Simulation summary

With rMS-RPBEl, we obtain for a neutral Ba vacancy in NaBaBO3 (C2/m) (48-atom cell, from the pure elements) (remark: doubtful: it includes the strain energy of another functional's geometry) a ΔE_f of 7.8 eV.
With r²SCAN+SOC, we obtain for a neutral As-site vacancy (site 1 of 6) in orthorhombic In6GaPAs6 (Imm2) (28-atom cell, from the pure elements) (remark: doubtful: it includes the strain energy of another functional's geometry) a ΔE_f of 2.7 eV.
With DFT-r2SCAN, we obtain for a neutral Al vacancy in InAlBSb3 (Imm2) (30-atom cell, from the pure elements) a ΔE_f of 1.7 eV.
Calculations on a neutral Ga-on-In antisite defect (site 2 of 2) in rhombohedral indium gallium antimonide (InGaSb2) (R3m) (32-atom cell, from the pure elements) with DFT-PBEsol yield a ΔE_f of -0.1 eV.
Calculations on a neutral P-on-Sb antisite defect (site 1 of 3) in orthorhombic In3Ga3PSb5 (Pmm2) (24-atom cell, from the pure elements) with r²SCAN+SOC (remark: doubtful: it includes the strain energy of another functional's geometry) yield a ΔE_f of -0.2 eV.
Calculations on a neutral Ge vacancy (site 2 of 4) in Ge4Bi3InTe10 (Pm) (36-atom cell, from the pure elements) with DFT-HSE06 (remark: doubtful: it includes the strain energy of another functional's geometry) yield a ΔE_f of 0.9 eV.
With r²SCAN+rVV10, we obtain for a neutral N interstitial in tetragonal MnRhAsO (P4/nmm) (32-atom cell, from the pure elements) (remark: doubtful: it includes the strain energy of another functional's geometry) a ΔE_f of 2.6 eV.
With DFT (LDA), we obtain for a neutral Al-site vacancy (site 1 of 4) in triclinic In2Al4N3P3 (P1) (24-atom cell, from the pure elements) (remark: doubtful: it includes the strain energy of another functional's geometry) a ΔE_f of 1.3 eV.
With DFT-r2SCAN, we obtain for a neutral Ca vacancy in Ca2IrCuN (P4/mmm) (30-atom cell, from the pure elements) a ΔE_f of 2.7 eV.
Calculations on a neutral Zn-on-Nb antisite defect in cubic Nb3Zn intermetallic (Pm-3n) (32-atom cell, Nb-rich) with DFT-HSE06 (remark: doubtful: it includes the strain energy of another functional's geometry) yield a ΔE_f of -0.1 eV.
Calculations on a neutral Pt-site vacancy (5-fold site) in tetragonal calcium platinum silver germanide (Ca2Pt3AgGe4) (P-4m2) (30-atom cell, from the pure elements) with DFT-PBEsol yield a ΔE_f of 2.0 eV.
Calculations on a neutral S vacancy (5-fold site) in BaCaZnS3 (Cmcm) (36-atom cell, from the pure elements) with DFT-HSE06 (remark: doubtful: it includes the strain energy of another functional's geometry) yield a ΔE_f of 3.4 eV.